Calculated properties

crystal; space group; system; method; remark; result; lab value
C₃₄H₄₂N₆NiS₄; P1̄; -; PET-OMAD-S+D3(BJ) (machine-learned potential); -; lowest optical phonon at the zone centre (negative if imaginary) 26.51 cm⁻¹; -
Fe₃GaIn₂; P4/mmm; -; DFT-r2SCAN; doubtful: it relaxed to a cell whose proportions differ from the given one's by over 8%; lowest optical phonon at the zone centre (negative if imaginary) 29.18 cm⁻¹; -
Ni₂Ag₃Cu₂; C2/m; -; MACE-MPA-0 (machine-learned potential); -; lowest optical phonon at the zone centre (negative if imaginary) 95.95 cm⁻¹; -
Al4GaP5; I-4; -; PET-MAD-S 1.6 (machine-learned potential); -; lowest optical phonon at the zone centre (negative if imaginary) 137.7 cm⁻¹; -
TiPt₂Al; P4/mmm; -3% isotropic strain within the (001) plane; EAM (force field); doubtful: it relaxed to a cell whose proportions differ from the given one's by over 8%; lowest optical phonon at the zone centre (negative if imaginary) 56.95 cm⁻¹; -
C₂H₈Cl₂N₄Se₂Zn; P1̄; -; rVV10; -; lowest optical phonon at the zone centre (negative if imaginary) 35.94 cm⁻¹; -
TiSe2; -; sheet; DFT-PBEsol; -; lowest optical phonon at the zone centre (negative if imaginary) 136.2 cm⁻¹; -
AgZnGa₂; Cmcm; -; PET-MAD-S 1.6 (machine-learned potential); -; lowest optical phonon at the zone centre (negative if imaginary) 35.57 cm⁻¹; -
Nb₄RhCu; Cmmm; -; PET-MAD-S 1.6 (machine-learned potential); -; lowest optical phonon at the zone centre (negative if imaginary) 38.77 cm⁻¹; -
Fe₈Al; I4/mmm; -; PET-OMat-S (machine-learned potential); -; lowest optical phonon at the zone centre (negative if imaginary) 127.1 cm⁻¹; -
ordered Au₃In₀.₅Al₀.₅; P4/mmm; constrained to the Pt₆InAl lattice; DFT-PBEsol; -; lowest optical phonon at the zone centre (negative if imaginary) 66.70 cm⁻¹; -
Ni₃Sb₂; Ibam; -; MACE-MPA-0 (machine-learned potential); -; lowest optical phonon at the zone centre (negative if imaginary) 48.65 cm⁻¹; -
SiH₈; I4̄m2; at a pressure of 0.5 GPa; rev-vdW-DF2; -; lowest optical phonon at the zone centre (negative if imaginary) 77.18 cm⁻¹; -
ZrTi₂Mo; P4/mmm; -; EAM (force field); doubtful: it relaxed to a cell whose proportions differ from the given one's by over 8%; lowest optical phonon at the zone centre (negative if imaginary) 145.1 cm⁻¹; -
TlTe; I4/mcm; -; DFT-PBEsol; -; lowest optical phonon at the zone centre (negative if imaginary) 21.43 cm⁻¹; -
ZrSn₃S₇Se; R3m; -; MACE-MPA-0 (machine-learned potential); -; lowest optical phonon at the zone centre (negative if imaginary) 52.20 cm⁻¹; -
Ti₄NiAg; P4/mmm; -; DFT-HSE06; -; lowest optical phonon at the zone centre (negative if imaginary) 96.57 cm⁻¹; -
NpAl₃; Pm3̄m; uniaxial strain ∥ [110]: +1.5%; DFT-r2SCAN; not the ground state; lowest optical phonon at the zone centre (negative if imaginary) 172.8 cm⁻¹; -
H-type La₂Si₂O₇; -; uniaxial strain ∥ [010]: +1.5%; DFT-r2SCAN; -; "lowest optical phonon at the zone centre (negative if imaginary) 47.20 cm⁻¹; mean electronic relative permittivity 3.437; long-wavelength refractive index (mean over directions) 1.854"; unstrained La2Si2O7 (phase not stated): refractive index 1.752 (at 589 nm, least principal value)
V₄CrCo₃; P4/mmm; -; PET-OMat-S (machine-learned potential); -; lowest optical phonon at the zone centre (negative if imaginary) 86.76 cm⁻¹; -
Ir₃Zn₄; R3̄m; -; DFT-HSE06; -; lowest optical phonon at the zone centre (negative if imaginary) 71.01 cm⁻¹; -
TaIn₂O₄; Imma; -; SevenNet-0 (machine-learned potential); doubtful: it relaxed to a cell whose proportions differ from the given one's by over 8%; lowest optical phonon at the zone centre (negative if imaginary) -162.4 cm⁻¹; -
RuNiCoGa; F4̄3m; -; MACE-MPA-0 (machine-learned potential); -; lowest optical phonon at the zone centre (negative if imaginary) 140.6 cm⁻¹; -
GaAl₂B₂P₅; R3m; -; PET-MAD-S 1.6 (machine-learned potential); -; lowest optical phonon at the zone centre (negative if imaginary) 76.18 cm⁻¹; -